First-principles data

Q: What does HSE06 (free layers: 2, layers: 7, spin orbit: False) give for the iridium (111) surface with adsorbed O atoms (remark: may be unconverged)?
A: The work function change at 1/4 ML is 0.48 eV.

Task: estimate the the mean of r2SCAN and BEEF-vdW result for atomic oxygen on a Hf monolayer on Nb/Hf(0001) (remark: may be unconverged).
Answer: work function change at 1/4 ML -0.11 eV